Simulation summary

According to DFT (r2SCAN), GaAl4AsSb4 (R3m) has a lattice constant a of 4.304 Å, a lattice constant c of 52.62 Å, a density of 4.364 g/cm³, a mean distance to the nearest neighbour of 2.606 Å and a shortest distance between two atoms of 2.462 Å.
At the hybrid DFT (HSE06) level, a (010)-oriented orthorhombic NaKC2 surface (Pnma) (10.9 Å thick film) shows a surface energy of 0.42 J/m2.
At the BEEF-vdW level, the Ga_Mn defect in orthorhombic ZrMnCu2S4 (Fmm2) (1-in-4 replacement) (remark: doubtful: the moment doesn't fit the electron count, so bands are partly filled on this k-mesh) shows a calculated widest gap near the Fermi level of 0.716 eV and a calculated gap between filled and empty levels of 0.000 eV.
At the hybrid DFT (HSE06) level, a (010)-oriented orthorhombic VCa2O4 surface (Pbam) (4.6 Å thick film) shows a largest spin moment on one atom of 0.867 μB.
At the optPBE-vdW level, monoclinic Hg2Cd2MgO5 (C2/m) shows a formation energy of -1.13 eV/atom.
At the MS1 level, the (010) surface of Ag2In (Pnma) (6.3 Å film) (remark: doubtful) shows a density of states within about 0.2 eV of the Fermi level of 0.354 states/eV per atom.
According to PET-OMat-S (machine-learned potential), trigonal TlGeSbBr6 (P312) has a volume of 38.1 Å³/atom.
At the DFT (r2SCAN) level, the C_i^{×} defect in trigonal Pd2PtTe6 (P-3m1) (36-atom simulation cell, with respect to the elemental phases) shows a formation energy of 4.15 eV.
At the hybrid DFT (HSE06) level, tetragonal Ni4Si (I4/m) shows a calculated band gap of 0.00 eV.
At the r²SCAN+D3(BJ)-ATM level, W substituting for Hf in HfO2 (P42/nmc) (1 in 16) shows a net spin moment of the cell of 2 μB and a largest spin moment on one atom of 1.119 μB.
According to DFT (PBEsol), a (11-20)-oriented hexagonal AgScGe surface (P-6m2) (4.3 Å thick film) has a work function of 4.25 eV.
According to HSE12s, a (100)-oriented monoclinic Cu3NiPt2 surface (C2/m) (15.6 Å thick film) has a work function of 4.68 eV.
According to DFT (r2SCAN), monoclinic La6SbBi5 (C2/m) has a lattice constant a of 8.139 Å, a lattice constant b of 14.10 Å, a lattice constant c of 8.138 Å, a density of 7.546 g/cm³, a mean distance to the nearest neighbour of 3.308 Å and a β of the conventional cell of 109.5 °.
According to DFT (r2SCAN), the As_Se defect (site 1 of 4) in monoclinic Cd3PbSe4 (Pm) (12.5% As-doped) has a calculated widest gap near the Fermi level of 0.480 eV and a calculated gap between filled and empty levels of 0.000 eV.
According to DFT (PBEsol), orthorhombic Al3Zn2Y3 (Cmcm) has a lowest optical phonon at the zone centre (negative if imaginary) of 55.13 cm⁻¹.
At the AM05 level, the Mn_Ni defect in rhombohedral Ni3Mg2As (R-3m) (1-in-12 replacement) (remark: doubtful: it includes the strain energy of another functional's geometry) shows a substitution energy of 0.84 eV.
At the MACE-MPA-0 (machine-learned potential) level, a (11-20)-oriented hexagonal GaSc4GeC2 surface (P-6m2) (4.9 Å thick film) shows a surface energy of 1.37 J/m2.
At the HISS+SOC level, a (010) film of Sc3In2Se6 (about 12 Å thick (on the ordered crystal's own axes), with Bi for the outermost In) shows a work function of 4.72 eV.
According to r²SCAN+SOC, a (100)-oriented tetragonal In4Hf3 surface (P4/mbm) (15.2 Å thick film) has a work function of 3.84 eV.
At the DFT (PBEsol) level, a (100) slab of Cu4Mg2Ca (thickness t ≈ 13 Å (ordered-cell indices), Ag substitution at the outermost Cu sites) shows a work function of 3.99 eV.
At the DFT-LDA level, Nb3Ti3Ge2Si (P-62m) shows a density of states within about 0.4 eV of the Fermi level of 0.799 states/eV per atom.
At the r²SCAN+rVV10 level, the Al_Sn defect in orthorhombic SnGeSe2 (Pmn2_1) (25% Al-doped) shows a net spin moment of the cell of 1 μB and a largest spin moment on one atom of 0.176 μB.
According to DFT (PBEsol), the Zn_Al^{×} defect (site 3 of 3) in tetragonal Al4ZnAg3Ba2 (P-4m2) (supercell of 30 atoms) has a density of states within about 0.4 eV of the Fermi level of 0.579 states/eV per atom.
At the HSE12 level, the Y_La defect in tetragonal TiLaPO (P4/nmm) (1-in-8 replacement) shows a density of states within about 0.4 eV of the Fermi level of 0.291 states/eV per atom.
According to vdW-DF2, the Au_Ag defect (site 3 of 4) in trigonal Cu5Ag4 (P3m1) (6.25% Au-doped) has a density of states within about 0.4 eV of the Fermi level of 0.300 states/eV per atom.
According to HISS, the Zn_Pd defect (site 3 of 3) in trigonal Ni3Pd3Co4 (P3m1) (16.7% Zn-doped) (remark: doubtful: the cells may be in different spin or electronic states, so their differences needn't come from the stated change) has a density of states within about 0.4 eV of the Fermi level of 0.283 states/eV per atom, a spin polarisation near the Fermi level of -19.26 %, a net spin moment of the cell of 22.74 μB and a largest spin moment on one atom of 2.348 μB.
At the hybrid DFT (HSE06) level, monoclinic In2Fe8ZrHf5 (C2/m) shows a density of states within about 0.4 eV of the Fermi level of 0.442 states/eV per atom and an energy of mixing from Hf3Fe4In and Zr3Fe4In in the R-3m structure of 5.233 meV/atom.
At the DFT (r2SCAN) level, cubic Pd7Co (Fm-3m) shows a largest spin moment on one atom of 2.398 μB.
At the DFT (PBEsol) level, tetragonal Sn2ZrHfS8 (I-4m2) (remark: doubtful: the cell is unstable against strain in DFT) shows an elastic constant C11 of 138.4 GPa, an elastic constant C12 of 34.22 GPa, an elastic constant C13 of 53.82 GPa, an elastic constant C33 of 220.9 GPa and an elastic constant C44 of 25.43 GPa.
According to DFT (PBEsol), the Na_Ca defect in monoclinic FeCaO2Cl (C2/m) (1-in-6 replacement) (remark: not the ground state; doubtful: the moment doesn't fit the electron count, so bands are partly filled on this k-mesh) has a density of states within about 0.4 eV of the Fermi level of 0.459 states/eV per atom, a spin polarisation near the Fermi level of -40.00 %, a net spin moment of the cell of 21.91 μB and a largest spin moment on one atom of 2.943 μB.
According to hybrid DFT (HSE06), the Vac_P^{×} defect in monoclinic ZnPVO5 (C2/c) (supercell of 32 atoms) has a calculated widest gap near the Fermi level of 1.324 eV, a calculated gap between filled and empty levels of 1.161 eV, a net spin moment of the cell of 3 μB and a largest spin moment on one atom of 0.789 μB.
According to DFT (PBEsol), cubic Al4Pt3Co (Im-3m) has a calculated band gap of 0.00 eV.